{"formula": "alpha-quartz SiO₂", "case": "C incorporated on the Si sublattice paired with Ge incorporated on the Si sublattice (CSi–GeSi), charge -1, spin 1/2, about C1 symmetry, nucleus: O with 1 Si at 1.60 Å and 1 Ge at 1.81 Å, 1.81 Å from the atom with the most spin", "xc": "r2SCAN on HSE06 geometries", "remark": "this charge is never the stable one", "¹⁷O nuclear quadrupole coupling e²Qq/h [MHz]": -5.89, "site spin magnetisation (Voronoi-cell integration) [electrons]": 0.037}
{"formula": "monoclinic HfO₂", "sg": "P2₁/c, monoclinic", "case": "Zr incorporated on the Hf sublattice (ZrHf), charge -1, spin 1/2, about C1 symmetry, nucleus: O with 3 Hf at 2.12 to 2.24 Å and 1 Zr at 2.25 Å, 2.25 Å from the atom with the most spin", "xc": "DD-PBE0 on HSE06 geometries", "remark": "the sign means little, as η is near 1", "¹⁷O nuclear quadrupole coupling e²Qq/h [MHz]": -0.48}
{"formula": "ordered Hf₀.₅Zr₀.₅O₂", "sg": "Pc, monoclinic", "case": "Hf vacancy defect (VHf), polar orthorhombic phase, Hf and Zr in alternate (001) planes, charge -3, spin 1/2, about C1 symmetry, nucleus: O with 1 Hf at 2.11 Å, 1 Zr at 2.14 Å and 1 O at 2.20 Å, with the most spin", "xc": "r2SCAN on HSE06 geometries", "remark": "this charge is never the stable one", "¹⁷O nuclear quadrupole coupling e²Qq/h [MHz]": -12.6, "site spin magnetisation (Voronoi-cell integration) [electrons]": 0.769}
{"formula": "sinoite (Si₂N₂O)", "case": "Ti incorporated on the Si sublattice (TiSi), charge -2, spin 1, about C1 symmetry, nucleus: O with 1 Si at 1.57 Å and 1 Ti at 1.91 Å, 1.91 Å from the atom with the most spin", "xc": "r2SCAN on HSE06 geometries", "remark": "this charge is never the stable one; the ground state is unsure", "¹⁷O nuclear quadrupole coupling e²Qq/h [MHz]": -2.30, "site spin magnetisation (Voronoi-cell integration) [electrons]": 0.037}
{"formula": "rutile TiO2", "sg": "P42/mnm", "case": "interstitial H next to interstitial H, charge 0, spin 1, about C1 symmetry, nucleus: O with 3 Ti at 1.87 to 2.03 Å, 5.85 Å from the atom with the most spin", "xc": "DD-PBE0 on HSE06 geometries", "remark": "the sign means little, as η is near 1", "¹⁷O nuclear quadrupole coupling e²Qq/h [MHz]": 1.29}
{"formula": "alpha-Al₂O₃", "case": "N incorporated on the O sublattice paired with a H interstitial defect (N(O)–Hᵢ), charge +1, spin 1/2, about C1 symmetry, nucleus: O with 4 Al at 1.86 to 2.00 Å, 2.68 Å from the atom with the most spin", "xc": "r2SCAN on HSE06 geometries", "¹⁷O nuclear quadrupole coupling e²Qq/h [MHz]": 1.93, "site spin magnetisation (Voronoi-cell integration) [electrons]": 0.042}
{"formula": "zinc oxide (ZnO)", "case": "N interstitial defect (Nᵢ), charge +2, spin 1/2, about Cs symmetry, nucleus: O with 1 N at 1.36 Å and 1 Zn at 2.04 Å, 1.36 Å from the atom with the most spin", "xc": "r2SCAN on HSE06 geometries", "remark": "this charge is never the stable one", "¹⁷O nuclear quadrupole coupling e²Qq/h [MHz]": -11.2, "site spin magnetisation (Voronoi-cell integration) [electrons]": 0.134}
{"formula": "monoclinic Ga₂O₃", "case": "F incorporated on the O sublattice paired with a Ga vacancy defect (FO–VGa), charge 0, spin 1, on the Ga site with 4 O at a mean 1.84 Å and the O site with 3 Ga at a mean 1.91 Å, about C1 symmetry, nucleus: O with 3 Ga at 1.86 to 2.01 Å, 4.91 Å from the atom with the most spin", "xc": "PBEsol on HSE06 geometries", "remark": "the sign means little, as η is near 1", "¹⁷O nuclear quadrupole coupling e²Qq/h [MHz]": -3.94}
{"formula": "indium gallium zinc oxide (InGaZnO₄)", "sg": "P2/m, monoclinic", "case": "antisite Ga on the Zn sublattice paired with an O interstitial (Ga(Zn)–Oᵢ), Ga and Zn ordered in rows, charge 0, spin 1/2, about C1 symmetry, nucleus: O with 2 Ga at 1.81 to 1.88 Å, part of the defect and with the most spin", "xc": "PBEsol on HSE06 geometries", "remark": "this charge is never the stable one; the sign means little, as η is near 1", "¹⁷O nuclear quadrupole coupling e²Qq/h [MHz]": -7.48}
{"formula": "monoclinic ZrO₂", "case": "La incorporated on the Zr sublattice (LaZr), charge +2, spin 3/2, about C1 symmetry, nucleus: O with 3 Zr at 2.14 to 2.20 Å, 1 La at 2.38 Å and 1 O at 2.39 Å, 2.39 Å from the atom with the most spin", "xc": "PBEsol on HSE06 geometries", "remark": "a lower, rearranged state exists; the sign means little, as η is near 1", "¹⁷O nuclear quadrupole coupling e²Qq/h [MHz]": -0.36}
{"formula": "hexagonal La₂O₃", "case": "lanthanum–oxygen divacancy (VLa–VO), charge -2, spin 1/2, on the O site with 4 La at a mean 2.39 Å, about Cs symmetry, nucleus: O with 6 La at 2.61 to 2.81 Å, 6.52 Å from the atom with the most spin, mean of 2 alike", "xc": "r2SCAN on HSE06 geometries", "¹⁷O nuclear quadrupole coupling e²Qq/h [MHz]": 0.43, "site spin magnetisation (Voronoi-cell integration) [electrons]": 0.009}
{"formula": "cubic Y₂O₃", "case": "Y vacancy defect (VY), charge +2, spin 3/2, on the Y site with 6 O at a mean 2.28 Å, about C2 symmetry, nucleus: O with 3 Y at 2.17 to 2.23 Å, 3.13 Å from the atom with the most spin, mean of 2 alike", "xc": "r2SCAN on HSE06 geometries", "remark": "the state is in doubt; the ground state is unsure", "¹⁷O nuclear quadrupole coupling e²Qq/h [MHz]": 1.48, "site spin magnetisation (Voronoi-cell integration) [electrons]": 0.103}
{"formula": "Si", "case": "substitutional Pt dopant paired with an O interstitial defect (Pt(Si)–Oᵢ), charge -1, spin 1/2, about Cs symmetry, nucleus: O with 2 Si at 1.61 to 1.63 Å, part of the defect, 3.02 Å from the atom with the most spin", "xc": "r2SCAN on HSE06 geometries", "remark": "sensitive to the k-mesh", "¹⁷O nuclear quadrupole coupling e²Qq/h [MHz]": -5.06, "site spin magnetisation (Voronoi-cell integration) [electrons]": 0.004}
{"formula": "c-In₂O₃", "case": "N incorporated on the O sublattice paired with a H interstitial defect (N(O)–Hᵢ), charge +1, spin 1/2, about C1 symmetry, nucleus: O with 4 In at 2.12 to 2.23 Å, 2.89 Å from the atom with the most spin", "xc": "DD-PBE0 on HSE06 geometries", "remark": "this charge is never the stable one; the sign means little, as η is near 1", "¹⁷O nuclear quadrupole coupling e²Qq/h [MHz]": -2.13}
{"formula": "antiferrodistortive SrTiO₃", "case": "Mg incorporated on the Ti sublattice (MgTi), charge -1, spin 1/2, about C1 symmetry, nucleus: O with 2 Ti at 1.90 to 2.06 Å and 4 Sr at 2.75 to 2.79 Å, 5.18 Å from the atom with the most spin", "xc": "r2SCAN on HSE06 geometries", "remark": "this charge is never the stable one; some of the distortion may be the host's own; the sign means little, as η is near 1", "¹⁷O nuclear quadrupole coupling e²Qq/h [MHz]": -1.28}
{"formula": "magnesium oxide (MgO)", "case": "Mg vacancy defect (VMg), charge +1, spin 3/2, about C2v symmetry, nucleus: O with 5 Mg at 2.12 to 2.23 Å, 2.97 Å from the atom with the most spin", "xc": "r2SCAN on HSE06 geometries", "remark": "HSE06, which gave the structure, may spread the hole too far", "¹⁷O nuclear quadrupole coupling e²Qq/h [MHz]": -9.94, "site spin magnetisation (Voronoi-cell integration) [electrons]": 0.583}
{"formula": "HfSiO4", "sg": "I41/amd", "case": "interstitial H, charge 0, spin 1/2, about C2 symmetry, nucleus: O with 1 Si at 1.64 Å and 2 Hf at 2.12 to 2.29 Å, 1.92 Å from the atom with the most spin, mean of 2 alike", "xc": "r2SCAN on HSE06 geometries", "remark": "this charge is never the stable one", "¹⁷O nuclear quadrupole coupling e²Qq/h [MHz]": -2.50, "site spin magnetisation (Voronoi-cell integration) [electrons]": 0.115}
{"formula": "4H-SiC", "sg": "P63mc", "case": "interstitial O, 4H polytype, charge +1, spin 1/2, about Cs symmetry, nucleus: O with 1 C at 1.39 Å and 2 Si at 1.76 Å, part of the defect, 1.39 Å from the atom with the most spin", "xc": "r2SCAN on HSE06 geometries", "¹⁷O nuclear quadrupole coupling e²Qq/h [MHz]": 9.87, "site spin magnetisation (Voronoi-cell integration) [electrons]": 0.054}
{"formula": "rutile SnO₂", "sg": "P4₂/mnm, tetragonal", "case": "Ti incorporated on the Sn sublattice (TiSn), charge +1, spin 1/2, about C2v symmetry, nucleus: O with 2 Sn at 2.20 Å and 1 Ti at 2.21 Å, with the most spin", "xc": "r2SCAN on HSE06 geometries", "¹⁷O nuclear quadrupole coupling e²Qq/h [MHz]": -8.68, "site spin magnetisation (Voronoi-cell integration) [electrons]": 0.684}
{"formula": "gallium nitride (GaN)", "case": "O incorporated on the N sublattice paired with a Ga vacancy defect (ON–VGa), charge 0, spin 1, about Cs symmetry, nucleus: O with 3 Ga at 1.90 to 1.91 Å, part of the defect, 3.61 Å from the atom with the most spin", "xc": "r2SCAN on HSE06 geometries", "remark": "the ground state is unsure", "¹⁷O nuclear quadrupole coupling e²Qq/h [MHz]": 5.61, "site spin magnetisation (Voronoi-cell integration) [electrons]": 0.002}